Calculated properties

Crystal, Space group, Case, Theory, Remark, Result
uncovered (111) face of platinum, -, "C atom (in C6H14NSi; bonded to 3 H and C; one of 4 alike) of reacted SiH3(NiPr2) (split into C6H14NSi (on Pt) and 3 × H (on Pt)), adsorption density 0.94 nm⁻²", r2SCAN on r2SCAN+rVV10 geometries, other products may be lower, "ground-state q_Bader(C) 0.00 e; Q_Bader of C (final state, incl. core-hole charge) -1.11 e; increase in the adsorbate's Bader electron population with the core hole (an overestimate of the charge transfer) 0.38; range of initial-state C 1s core-level shifts among like atoms (max − min) 0.17 eV"
β-Ga2O3, C2/m, "defect pair of a Fe dopant on a Ga site and an In dopant on a Ga site, charge 0, spin 5/2, on the Ga site with 6 O at a mean 2.00 Å and the Ga site with 6 O at a mean 2.00 Å, about C1 symmetry, nucleus: O with 2 Ga at 1.83 to 1.94 Å and 1 Fe at 1.95 Å, 1.95 Å from the atom with the most spin", DD-PBE0 on HSE06 geometries, -, Fermi contact hyperfine coupling a_iso of ¹⁷O -13.6 MHz; anisotropic part b of the ¹⁷O hyperfine interaction (A∥ = a_iso + 2b) -2.61 MHz; ¹⁷O NQCC 4.21 MHz; atomic spin population (Voronoi partitioning) 0.137 electrons
cyclo[CCHCHCHCH]* ⟶ cyclo[CCCHCHCH]* + H* on Ni2Al3(10-11) with Al termination, -, -, r2SCAN+rVV10//rev-vdW-DF2, not checked against measurements, ΔE_rxn (species adsorbed separately) -0.53 eV
ZrHfO4, P-1, "Ba dopant on a Zr site, chemically ordered alloy", DD-RSH-CAM, a further charge may be stable, most positive stable charge state 4 e; lowest value of q among the stable charge states -2 e
free-standing (011) slab of antipolar orthorhombic (Pbca) HfO2 with 8 cation layers, -, "indexed with a = 10.0 Å, b = 5.2 Å, c = 5.0 Å, coverage of 6 H2O per 72 Å² on each surface", r2SCAN+rVV10, not checked against measurements; some molecules are loosely bound and turn easily; sensitive to the arrangement of H, "absolute electrostatic potential energy difference between the vacuum regions on either side of the slab 0.00 eV; ionization potential change ΔI compared with the bare slab (bulk valence band top to vacuum level, both faces averaged) -0.84 eV"
Ti_Si substitutional defect at the (111) twin boundary in MnP-type NiSi, -, "most stable site, solute coverage of 1 atom per 1.14 nm²", r2SCAN meta-GGA, -, distance from the Ti solute to the nearest Ni atom 2.38 angstrom; distance from the Ti solute to the nearest Si atom 2.71 angstrom; Bader charge of solute Ti 1.45 e; V_Voronoi of the Ti solute 13.7 Å³
rutile GeO2, -, "defect pair of a Ga dopant on a Ge site and a Si dopant on a Ge site, energetically preferred configuration in each charge state", HSE06 hybrid DFT, the supercell may bias an open shell's anisotropy; not checked against measurements, lowest principal value of the force dipole tensor at defect charge q = 0 (positive when it dilates the crystal) -3.1 eV; intermediate eigenvalue of the elastic dipole tensor in charge state 0 (positive for lattice expansion) -2.1 eV; largest principal value of the elastic dipole tensor in charge state 0 (positive for lattice expansion) 1.3 eV
amorphous Ga-Zn oxide (Ga:Zn = 5:1), -, "Ga atom (neighbours O at 1.80, 1.83, 1.88 and 1.89 Å; nearest metal Ga at 3.07 Å; 4.41 Å from the defect) at an O vacancy with one H 2.3 Å away (charge 0; as H on metal; the missing O was bonded to 3 Ga; the metals nearest to the vacant site are Ga at 1.6 Å, Ga at 1.7 Å, Ga at 1.9 Å, Zn at 3.2 Å and Ga at 3.3 Å)", LAK on r2SCAN geometries, a learned potential made the glass; this form is never the stable one in HSE06, site-projected s spin magnetisation (PAW sphere) 0.010 electrons; p spin population ρp inside the atom's PAW sphere 0.011 electrons; atomic d spin population ρd within the PAW radius 0.002 electrons
amorphous ternary oxide containing indium and zinc in a mole ratio of 2 to 1, -, "O atom (bonded to 2 In and 2 Zn; 2.95 Å from the defect) at interstitial H (charge -1; as H on metal; nearest metals Zn at 1.7 Å, In at 1.9 Å, In at 2.7 Å, In at 3.1 Å and In at 3.2 Å)", HSE06 on r2SCAN geometries, such values missed their lab check; a learned potential made the glass; usually not the lowest form at this charge, ¹⁷O QCC (C_Q) 3.32 MHz
amorphous ternary oxide containing indium and zinc in a mole ratio of 1 to 5, -, "O atom (bonded to 1 In and 3 Zn; 2.89 Å from the defect) at an O vacancy (charge +2; the missing O was bonded to 4 Zn; nearest metals Zn at 1.9 Å, Zn at 2.2 Å, Zn at 2.5 Å, Zn at 2.5 Å and Zn at 3.3 Å)", LAK on r2SCAN geometries, "such values missed their lab check; a learned potential made the glass; the sign means little, as η is near 1", ¹⁷O QCC (C_Q) -2.66 MHz
clean Al(111) single-crystal surface, -, "ordered monolayer of the thiol C18H38S (R-SH → RS* + ½ H2, R = octadecyl), 3.63 × 10¹⁴ molecules/cm², 1 per cell", optB88-vdW on rev-vdW-DF2 geometries, this kind of calculation missed its lab check; such changes were mostly too negative; noisy by about 0.05 eV; a thicker slab binds a little more weakly, work-function modification Δϕ due to the coating -0.82 eV
V_As + H near the Al2O3/In0.5Ga0.5As(001) interface with cation termination, -, "4.9 Å into the In0.5Ga0.5As from interface 1, its upper cation-terminated (001) face against Al2O3", r2SCAN meta-GGA, one site in one model; not checked against measurements, "H binding energy at fixed charge state q = +2 (free-atom reference, positive = bound) 3.15 eV"